DFT results

DFT (r2SCAN) run on Y3Pd2Sn4 (space group No. 12) finished: average QTAIM charge of Y = 1.65 e, average QTAIM charge of Pd = -1.09 e, average QTAIM charge of Sn = -0.69 e
r²SCAN+rVV10 run on RbAuGeSe3 (space group No. 12) finished: cell volume per atom = 30 Å^3/atom
DFT (r2SCAN) run on CsFeRuAs2 (space group I-4m2) finished: distance between the nearest iron and arsenic atoms = 2.42 Å, distance between the nearest ruthenium and arsenic atoms = 2.42 Å, distance between the nearest cesium and arsenic atoms = 3.66 Å
DFT (r2SCAN) run on Mg2V2O7 (space group No. 15) finished: EFG Vzz (Mg) = 1.31 ×10²¹ V/m², electric field gradient asymmetry η at the magnesium nucleus = 0.36, size of the Mg NMR quadrupolar coupling CQ = 6.28 MHz, highest nuclear quadrupole resonance frequency of magnesium = 1.84 MHz, EFG Vzz (V) = 3.19 ×10²¹ V/m², electric field gradient asymmetry η at the vanadium nucleus = 0.50
DFT (r2SCAN) run on TiNiGa (space group P-6m2) finished: unscreened plasma frequency = 4.06 eV, r.m.s. Fermi speed = 4.28 ×10⁵ m/s, figure of merit ρ0λ = 13.5 ×10⁻¹⁶ Ω m², minimum plasma frequency = 3.58 eV, largest principal plasma frequency = 4.88 eV, resistivity scaling figure of merit ρλ for the best axis = 9.47 ×10⁻¹⁶ Ω m²
r²SCAN+rVV10 run on Sr3Cu (space group P63/mcm) finished: average QTAIM charge of Sr = 0.71 e, average QTAIM charge of Cu = -2.14 e
hybrid DFT (HSE06) run on BaLaIO6 (space group No. 149) finished: calculated E_gap = 3.9 eV
r²SCAN+U run on Ni3Cr2Sb(PO4)6 (space group No. 146) finished: incompressibility = 140 GPa
r²SCAN+rVV10 shifted to the HSE06 gap run on Ba8Bi5F (space group No. 82) finished: real part of the refractive index at 589 nm with the electric field perpendicular to c = 3.59, refractive index along the c axis at 589 nm = 3.44
DFT (r2SCAN) run on Ba6MgAg2 (space group Immm) finished: cell volume per atom = 46 Å^3/atom
DFT (r2SCAN) run on Ca3NiAl3Sn2 (space group No. 189) finished: Sn 5p electron count per atom (filled states) = 3.5, mean energy of the filled tin 5p states measured from the Fermi level = -1.91 eV
DFT (r2SCAN) run on TiNbSi (space group No. 62) finished: real part of the dielectric function at 633 nm = 2.1, ε2 at 633 nm = 24
DFT (r2SCAN) run on Sr2Ni2Zn15 (space group No. 166) finished: average QTAIM charge of Sr = 1.31 e, average QTAIM charge of Ni = -0.27 e, average QTAIM charge of Zn = -0.14 e
r²SCAN+rVV10 run on NaPbBiS3 (space group No. 11) finished: electron m* (∥ b) = 0.20 m_e, electron mass parallel to the a-axis = 0.21 m_e, me* along c = 8.0 m_e
DFT (r2SCAN) run on K3Rh2IrSe6 (space group No. 12) finished: average QTAIM charge of K = 0.78 e, average QTAIM charge of Rh = 0.35 e, average QTAIM charge of Ir = 0.27 e, average QTAIM charge of Se = -0.55 e
DFT (r2SCAN) run on CuTh2(PO4)3 (space group No. 15) finished: electron DOS mass mde = 3.5 m_e, CB effective density of states at 300 K = 1.7e+20 per cm³, energy distance from the lowest conduction band to the next = 0.01 eV, hole effective mass = 4.8 m_e, mh* (DOS) = 7.1 m_e, NV (300 K) = 4.7e+20 per cm³
DFT (r2SCAN) run on YIrPdGe2 (space group I-4m2) finished: cell volume per atom = 18 Å^3/atom
DFT (r2SCAN) run on La3Ni8Al (space group No. 160) finished: cell volume per atom = 15 Å^3/atom
r²SCAN+rVV10 run on C26H16N2S2 (space group P-1) finished: distance between the nearest carbon and hydrogen atoms = 1.08 Å, distance between the nearest carbon and nitrogen atoms = 1.31 Å, nearest-neighbour C–C distance = 1.37 Å, distance between the nearest carbon and sulfur atoms = 1.73 Å
r²SCAN with spin–orbit coupling run on C14S4F8 (space group P21/c) finished: valence-band spin-splitting energy = 0.00 meV, spin-splitting coefficient αVB = 0.00 eV Å, magnitude of the conduction-band spin splitting = 0.00 meV, CB spin-splitting coefficient α = 0.00 eV Å
DFT (r2SCAN) run on K3TaPoSe3 (space group No. 160) finished: band gap Eg neglecting spin-orbit coupling (r2SCAN) = 2.17 eV
r²SCAN+U run on K2CuNiF6 (space group P4/mmm) finished: magnetisation μ0M = 0.090 T, spin polarisation at the Fermi level = 100 %
r²SCAN+rVV10 run on Cs2PbPuSe4 (space group P2/m) finished: EFG Vzz (Pb) = 2.47 ×10²¹ V/m², electric field gradient asymmetry η at the lead nucleus = 0.41
DFT (r2SCAN) run on parawollastonite (CaSiO3) (space group No. 14) finished: electron m* (∥ b) = 0.49 m_e, electron m* at 8° relative to the a axis = 0.50 m_e, electron effective mass in a direction tilted 8 degrees from the perpendicular to the ab plane = 0.53 m_e